First-principles data

| Formula | Symmetry | System | Method | Remark | Result |
|---|---|---|---|---|---|
| amorphous In-Ga-Zn oxide (In:Ga:Zn = 1:2:1) | - | O atom (neighbours Ga at 1.86 Å (which has 4 O), Ga at 1.93 Å (4 O), Ga at 2.14 Å (5 O), Zn at 2.24 Å (6 O)), defect-free, quenched sample 7, 1 eV broadening, energy scale calibrated to ZnO's measured peak | r2SCAN with half a core hole | not checked against measurements; a learned potential made the glass | oxygen K-edge photoabsorption cross section at peak 1 of 3 1.42 Mb; peak absorption cross section at the oxygen K edge (2nd peak out of 3) 1.06 Mb; maximum cross-section of the 3rd of 3 peaks in the O K-edge absorption spectrum 1.05 Mb |
| surface reaction SiI3CH3(a) → SiI2CH3(a) + I(a) on the Si termination of HfSi(210) (unit cell axes b < c < a) | - | - | harmonic transition-state theory on rev-vdW-DF2 | this method missed its lab check on barriers; it probably has a faster way to split; no saddle was found on the path | log₁₀(k_−1/s⁻¹), reverse step, per site with θ = 1 for each reacting adsorbate, T = 300 °C 4.8; log10 of the reactive sticking coefficient at 300 °C 0.0 |
| pristine RuAl(110) | - | ordered monolayer of the thiol C12H23F3S (R-SH → RS* + ½ H2, R = 12,12,12-trifluorododecyl) | rev-vdW-DF2 | this kind of calculation missed its lab check; r2SCAN+rVV10's magnetism here may be an artefact | coverage Γ with the lowest energy per adsorbed molecule (3.19 or 3.99) 3.99 molecules/nm² |
| MgO | Fm-3m | Zn on Mg's site, net spin 1 μB at charge +1 and 0 μB at charge 0 | DD-r2SCAN | - | configuration-coordinate difference ΔQ between the q = +1 and q = 0 equilibrium geometries 1.19 amu^½ Å; maximum atomic displacement between charge states +1 and 0 0.10 Å |
| InAs(110) clean surface | - | reaction AlMe3 → AlMe2* + Me* (dissociative adsorption), lateral cell area of 1.57 nm² | rev-vdW-DF2//r2SCAN+rVV10 | not checked against measurements | energy of adsorption before reaction, with negative values for bound states -0.99 eV; energy of reaction, from isolated reactants to product -0.81 eV; reaction energy ΔE, separated reactants → product, at the most favorable site found -0.85 eV |
| hydroxylated α-Al2O3(0001) (15.3 bridging OH/nm²) | - | N atom (in a molecule with no bond to the surface; bonded to 2 H and C; accepting an H bond from O) of intact adsorbed (3-aminopropyl)triethoxysilane, 0.73 nm⁻² coverage | r2SCAN ΔSCF on r2SCAN+rVV10 geometries | not checked against measurements | core-level N 1s binding-energy shift (relative to N bonded to 2 H and C in gaseous APTES) -0.70 eV; initial-state part of the N 1s shift (relative to N bonded to 2 H and C in gaseous APTES) 0.37 eV; final-state (screening) part of the N 1s shift (relative to N bonded to 2 H and C in gaseous APTES) -1.07 eV |
| m-HfO2(-111) bearing 2.3 nm⁻² terminal and 2.3 nm⁻² bridging OH, then dosed with 6.1 nm⁻² HF | - | recoil ejection of H2O from the surface, kick to the intact H2O along +normal (outward), no covalent anchoring, O topmost atom, cell area 1.31 nm², 0 K | r2SCAN meta-GGA | not checked against measurements | frozen-geometry removal energy E_rem of neutral H2O 0.91 eV |
| c-silicon | - | complex formed by vanadium in an interstitial position and a substitutional Au dopant, net magnetization 2 μB (q = +2), 1 μB (q = +1) | DD-r2SCAN | may be a broken-symmetry spin state; such values missed their lab check | vertical emission energy for recombination of a conduction band electron with the defect in charge state +2 1.01 eV; vertical photoionization energy for hole emission from charge state +2 0.14 eV |
| ruthenium monosilicide (RuSi) | No. 221 | Ru diffusion via vacancies, diffusion of the material's own atoms | r2SCAN meta-GGA | not checked against measurements; sensitive to the numerical settings; activation energies built on it missed their lab check | E_m (3D) 4.18 eV |
| 2H-WSe2 (P63/mmc) substitutionally doped with bromine to 3.2×10²⁰ cm⁻³ (1% of the selenium sites) | - | bulk layered material, dopants in the neutral charge state, periodically repeated, pristine-host r2SCAN+rVV10 cell parameters, 3m point symmetry at the dopant site | r2SCAN+rVV10 | not checked against measurements | average distance from Br to its nearest neighbors 2.614 Å; Br offset from the regular lattice position 0.09 Å; mean NN distance d_NN of the replaced atom (undoped host) 2.533 Å |
| reactant complex (RC) of the protolysis MoO2Br2(g) + CH3SH(g) → MoO2(CH3S)Br(g) + HBr(g) | - | total electron spin 0 | ωB97X-D3(BJ) | - | r_H–Br (bond formed during the reaction) 3.12 Å; H-Br Mayer bond order (bond formed by the reaction) 0.00 |
| interstitial H near the interface of Si3N4 on the polar faces of GaN | - | 1.0 Å into the amorphous Si3N4 from interface 1, the Ga face, (0001), of GaN against Si3N4, bonded to 1 N at charge +1, bonded to 1 Si at charge -1 | TASK | one site in one model; shallow levels aren't counted; the defect moves or rebonds away from this site | stable charge state q at E_F = E_V (GaN) 1 e; stable charge state for the Fermi level at the GaN conduction band minimum -1 e |
| initially bare Al(110), then modified (added Cl: 2.2 per nm²) | - | recoil ejection of Cl from the surface, kick along the outward normal to the Cl atom, which has 1 Cl-Al bond to the surface and is outermost, 0.90 nm² cell at 0 K | r2SCAN meta-GGA | - | d(Cl–Al) for the bond to the surface before the kick 2.14 Å; pre-recoil Bader charge Q_B of the Cl that receives the kick -0.82 e; mean Bader charge on the bonded Al neighbors before the kick 0.74 e |
| RuCl4* + Si* → RuCl3* + SiCl* on Ru(0001) predosed to 11.8 Si per nm² | - | lateral cell area: 1.02 nm² | harmonic transition-state theory on r2SCAN+rVV10//rev-vdW-DF2 | the same calculation in rev-vdW-DF2 missed its lab check on clean surfaces' barriers; it may split as it lands; the layer has a lower arrangement that the search missed; the barrier may be too high, as the path starts above the reactants' lowest state; the surface itself rearranges; a lower path, on which other bonds change too, may exist; only an estimate, as no saddle converged; may be too fast, as any rise to the separated fragments isn't counted | log₁₀(k_1/s⁻¹), forward step, per site with θ = 1 for each adsorbed reactant, T = 200 °C -5.8; log₁₀(k_1/s⁻¹), forward step, per site with θ = 1 for each adsorbed reactant, T = 300 °C -2.4; log₁₀(k_1/s⁻¹), forward step, per site with θ = 1 for each adsorbed reactant, T = 400 °C 0.0 |
| Al interstitial in hydrogenated amorphous silicon (a-Si:H, 10 at.% H) | - | +1 charge state, average over supercells | HSE06 on r2SCAN geometries | not checked against measurements; a learned potential made the glass; a saddle is unconfirmed; may be too low, as a lower state was found; a lower path may be missing | barrier to diffuse 10 Å from its lowest-energy site 1.86 eV |
| 4H-silicon carbide | - | complex formed by H in an interstitial position and an As dopant on a Si site, k-type Si site, M = 0 μB (q = +2), M = 1 μB (q = +1), metastable structure at q = +2 | HSE06 hybrid DFT | one charge is never the lowest (negative U); the pair isn't bound at some charges; the carrier changes its orbital on the way; one vibration describes it poorly; such barriers missed their lab check, and real ones can be far lower | E_b,p (classical, CC diagram, q = +1 before capture) 0.19 eV |
| cubic Y2O3 | Ia-3 | Ca on Y's site next to Ge on Y's site, charge +1, spin 1/2, on the Y site with 6 O at a mean 2.28 Å and the Y site with 6 O at a mean 2.28 Å, about C1 symmetry, nucleus: Y with 6 O at 2.19 to 2.43 Å, 2.29 Å from the atom with the most spin | HSE06 hybrid DFT | the isotropic part lacks core polarization | smallest-magnitude principal component of A(⁸⁹Y) 6.38 MHz; ⁸⁹Y principal hyperfine coupling constant (intermediate in magnitude) 6.60 MHz; ⁸⁹Y hyperfine A-tensor eigenvalue of largest magnitude 6.95 MHz |
| clean monoclinic ZrO2(-111) surface | - | Mo atom (bonded to O and 4 Cl, and to O of the surface) of intact adsorbed MoOCl4, 0.75 nm⁻² coverage | HSE06 ΔSCF on r2SCAN+rVV10 geometries | not checked against measurements; partly dissociated, with a bond stretched by over 18%; less sure, as electrons probably drifted into a level that the hole pulls down; less sure for a transition metal in a compound | Mo 3d5/2 binding energy shift vs. gaseous MoOCl4 (reference Mo bonded to O and 4 Cl) -2.18 eV |
| shorted Hf0.5Zr0.5O2-based FeCAP (Pca21 phase, (001) orientation) with CoSi2(001) electrodes terminated by silicon | - | 8 cation planes thick, ordered alloy, fluorite-type CoSi2 strained to fit the film, abrupt single-domain model, polarization counted from cubic fluorite, with 1/2 F added for each outermost cation at its top interface, polarized toward the top interface | r2SCAN+rVV10 | not checked against measurements; the electrode is strained by up to 5.1% | out-of-plane zero-field polarization of the structure at the film center, relative to cubic fluorite 54.7 μC cm⁻²; D at the film center 54.7 μC cm⁻²; out-of-plane strain ε_33 at the film's midplane (reference: bulk at the same in-plane lattice) -0.1 % |
| acid hydrolysis of the Si–C bond in the low-k organosilicate cluster model Si(OH)3-CH3 by aqueous H3O⁺ | - | with 4 extra water molecules treated explicitly, 1 mol L⁻¹ etchant, via a dissociative pathway | ωB97M-V/SMD//B3LYP-D4 | this method missed its lab check; no saddle was found, so a constrained structure stands in for it; probably too high, as the hydronium must stay beside the bond | electronic energy of the third transition state relative to the separated reactants (Si-O forms and 2 H transfers) 98.3 kJ/mol |
| oxidation of the Ge–Ge bond in the germanium cluster model Ge(OH)2F–GeH3 by peracetic acid in aqueous solution | - | 3 addl. explicit H2O, 1 M etchant, alt. path (not lowest found), stepwise oxidation | ωB97M-V/SMD//B3LYP-D4 | this method missed its lab check; probably too high, as this functional overestimates saddles with a long O-O bond; ωB97M-V's barriers for Ge and SiGe are far above those from measured etch rates | Gibbs energy of activation at 25 °C taken as the largest increase from the reactants or any preceding minimum 109.4 kJ mol⁻¹ |
| Ge-substituted BAs (F-43m, B-site dopant fraction 3.12%, dopant concentration 1.1×10²¹ cm⁻³) | - | periodically doped with neutral impurities, r2SCAN cell parameters from before doping, excluding SOC | TASK on r2SCAN geometries | not checked against measurements | height of the Fermi level above the conduction band bottom in the undoped crystal with the same free-electron density and a uniform neutralising background 0.313 eV |
| clean TiN(100) surface after uptake of 2.8 S atoms/nm² | - | A = 0.71 nm² per surface cell | r2SCAN+rVV10 | a rebuilt layer, which a real surface needn't reach | mean Bader charge of added S bonded to 1 Ti -0.79 e; mean S-Ti bond length for added S bonded to 1 Ti 2.109 Å |
| gaseous PtCl2(cod) | - | name: dichloro(1,5-cyclooctadiene)platinum | binary-encounter-Bethe (BEB) theory on G0W0 levels//ωB97X-D3(BJ) | not checked against measurements | Maxwellian electron-impact ionization rate coefficient at T_e = 2 eV 1.1e-15 m³/s; Maxwellian electron-impact ionization rate coefficient at T_e = 3 eV 8.5e-15 m³/s; Maxwellian electron-impact ionization rate coefficient at T_e = 5 eV 5.2e-14 m³/s; Maxwellian electron-impact ionization rate coefficient at T_e = 10 eV 2.5e-13 m³/s |